Simulation summary

| compound | symmetry | system | method | remark | result |
|---|---|---|---|---|---|
| N-for-O substitution in amorphous In-Zn oxide with 1 In to every 5 Zn | - | averaged over sites, EF = CBM, ½N2 and ½O2 references | r2SCAN meta-GGA | a learned potential made the glass; not checked against measurements, and a related check on crystals missed | formation energy in charge state +1 5.08 eV; formation energy in charge state -1 4.26 eV |
| neutral Ge atom interacting with a neutral I atom in vacuum | - | lowest-lying state found, rV(r)/(Z_1Z_2) in atomic units | scalar-relativistic r2SCAN | not checked against measurements | screening function at r = 2.2 Å -0.000218 |
| Cl in the Σ = 5 (310) symmetric tilt boundary of fcc Ir, tilt axis [001] | - | substitutional solute on the Ir site, 4.28 atoms nm⁻² | PBEsol with spin–orbit coupling + Landauer transport | the same calculation in r2SCAN missed its lab check on pure metals' clean boundaries; the solute changed the boundary's structure; the functionals differ widely on the added resistance; may not be converged | ΔRA relative to the clean boundary 0.075 fΩ m²; areal resistance 0.901 fΩ m²; mean electron reflectivity 63.7 %; Landauer conductance per unit area 0.7070 ×10¹⁵ S/m² |
| zircon-type hafnium silicate | - | H interstitial (H_i), charge 0, spin 1/2, about C2 symmetry, nucleus: O with 1 Si at 1.64 Å and 2 Hf at 2.14 to 2.21 Å, 2.04 Å from the atom with the most spin, mean of 2 alike | HSE06 hybrid DFT | this charge is never the stable one; the sign means little, as η is near 1 | ¹⁷O quadrupole coupling constant -2.84 MHz; η 0.93 |
| neutral Mn atom interacting with a neutral Sn atom in vacuum | - | most stable electronic state found within the spin-unrestricted approach | scalar-relativistic r2SCAN | - | ⟨S²⟩ value at R = 0.3 Å 0.75; ⟨S²⟩ value at R = 0.35 Å 0.75; ⟨S²⟩ value at R = 0.4 Å 0.86; ⟨S²⟩ value at R = 0.45 Å 1.59; ⟨S²⟩ value at R = 0.5 Å 0.77; ⟨S²⟩ value at R = 0.6 Å 0.76 |
| gas-phase DI channel e⁻ + ScCl2Br → 2e⁻ + ScClBr⁺ + Cl | - | - | r2SCAN-D4//ωB97X-D3(BJ) | not checked against measurements | 0 K thermochemical limit for the reaction 12.17 eV |
| bond cleavage in Mo(NH2)Br3* yielding Mo(NH)Br3* and H* on the Mo/N-terminated (001) facet of β-phase Mo2N | - | - | harmonic transition-state theory on RPBE//rev-vdW-DF2 | - | log10 of the forward rate constant in s⁻¹ at 200 °C 0.6; log10 of the forward rate constant in s⁻¹ at 300 °C 2.8; log10 of the forward rate constant in s⁻¹ at 400 °C 4.4 |
| cubic scandium oxide | #206 | B substituting for Sc (BSc), 24d site, 6-fold O coordination, mean distance 2.12 Å | r2SCAN with HSE06 band edges + a polaron self-interaction correction | the host's gap may be too narrow; the carriers probably lie mostly on the host's atoms | (+/0) charge transition level above the VBM 1.25 eV; (+/0) charge transition level below the CBM 4.44 eV |
| amorphous form of InGaZnO4 | - | Ga atom (bonded to 5 O; 2.88 Å from the defect) at interstitial H (charge -1; as a hydroxyl; nearest metals Zn at 2.5 Å, Zn at 2.6 Å, In at 2.6 Å, In at 2.8 Å and Ga at 2.9 Å) | LAK on r2SCAN geometries | such values missed their lab check; a learned potential made the glass; metals trap two of the electrons, and in HSE06 such forms are almost never as stable as charge +1; includes a lasting rearrangement of the glass | ⁷¹Ga quadrupolar coupling constant C_Q -25.4 MHz |
| [1-100](11-22) STGB of hcp Ti | - | - | r2SCAN meta-GGA | r2SCAN puts another bulk phase lower; may depend on the cell's size; the boundary is a wide layer | smallest Ti-Ti interatomic spacing 2.74 angstrom |
| aqueous conversion of [Zn(C5H7O2)(OH)(H2O)3] (octahedral, singlet, ligand bound by 2 carbonyl O) to [Zn(C5H7O2)(OH)(H2O)2] (trigonal bipyramidal, singlet, ligand bound by 2 carbonyl O) | - | balanced by liquid water; ligand, in any protonation state: acetylacetonate | ωB97M-V/SMD//B3LYP-D4 with no outer waters | not checked against measurements | standard Gibbs energy change (ΔG°, 25 °C) -3.5 kJ mol⁻¹ |
| gaseous Ru(guan)2 | - | guan: N,N'-diisopropyl-2-dimethylamidoguanidinato | PBE0-D3(BJ) | - | dipole moment 0.00 D; energy of the highest occupied molecular orbital -4.46 eV; calculated HOMO–LUMO gap 3.55 eV; ZPE 1524.0 kJ mol⁻¹; absolute entropy at 298 K (standard state) 820 J/(mol K); harmonic wavenumber of the most intense infrared absorption 1533 cm⁻¹ |
| OH-terminated amorphous HfO2 (6.7 OH nm⁻²) | - | reaction C3H9OSi* + H* → C3H10OSi at a full inhibitor layer of (dimethylamino)trimethylsilane (bound by SiMe3(NMe2) + H* → SiC3H9* + C2H7N; 2.5 per nm²), in-plane cell area 1.19 nm² | HSE06-D3(BJ)//r2SCAN+rVV10 | r2SCAN+rVV10 missed its lab check on layers' densities and losses; one patch of a glass that a learned potential made | activation energy (E_act) 0.80 eV; E_rxn, adsorbed final state 0.78 eV; energy of reaction to the separated products 2.31 eV; byproduct desorption energy, E_des 1.53 eV |
| a regular Si-O bond near the interface of amorphous SiO2 on amorphous InGaZnO4 | - | 0.4 Å into the amorphous InGaZnO4 from interface 1, total charge 0, reaction: Si-O + H2S → Si-SH + H-O | r2SCAN meta-GGA | one path at one site in one model; only H's modes are counted; not checked against measurements | ZPE correction to the forward barrier (H) -0.081 eV; zero-point vibrational energy (ZPVE) correction to the forward barrier height, deuterium case -0.057 eV; ZPE correction to the reverse activation energy (H) -0.149 eV; change in reverse barrier height due to zero-point energy, D case -0.106 eV; zero-point energy of the products minus that of the reactants, with hydrogen 0.068 eV; zero-point energy correction to the reaction energy, with deuterium 0.048 eV |
| Ga vacancy near the interface of Al2O3 on GaN(0001) | - | in GaN, 1.6 Å from interface 2 (GaN (000-1), N face, against Al2O3), 4 N neighbours | HSE06 hybrid DFT | one site in one model; a metastable level; the defect moves or rebonds away from this site; this method missed its lab check; includes rebonding | trap energy ET − Ev in GaN band-edge reference, vertical transition +1 → 0 3.19 eV; Franck-Condon relaxation energy in charge state 0 after the vertical transition from +1 2.02 eV; trap energy ET − Ev in GaN band-edge reference, vertical transition 0 → +1 -0.07 eV; Franck-Condon relaxation energy in charge state +1 after the vertical transition from 0 1.23 eV; configuration coordinate displacement ΔQ for the +1/0 transition 11.1 amu^½ Å |
| single Ir adatom on the Cu(110) surface | - | - | r2SCAN+rVV10 | the adatom is metastable, as it's lower once it enters or rearranges the surface | adatom–surface-atom exchange energy -0.635 eV |